Simulation summary

SiO₂/Si(001), regular Si-Si bond with added 2 F (charge 0; 1.1 Å into the amorphous SiO2 from the interface; nearest its centre are Si at 1.2 Å, F at 1.4 Å and O at 1.5 Å) in a stack; PBEsol on HSE06 geometries (remark: atoms' shifts narrowly missed their lab check; one small model of the interface; atoms move off their sites); defect-induced O 1s BE shift in the initial-state approximation (one atom, 4.2 Å from the defect center): -0.08 eV; defect-induced Si 2p BE shift in the initial-state approximation (one atom, 4.2 Å from the defect center): -0.11 eV; defect-induced O 1s BE shift in the initial-state approximation (one atom, 4.7 Å from the defect center): 0.04 eV; defect-induced O 1s BE shift in the initial-state approximation (one atom, 4.9 Å from the defect center): -0.09 eV; defect-induced Si 2p BE shift in the initial-state approximation (one atom, 5.1 Å from the defect center): 0.01 eV; defect-induced Si 2p BE shift in the initial-state approximation (one atom, 5.2 Å from the defect center): -0.09 eV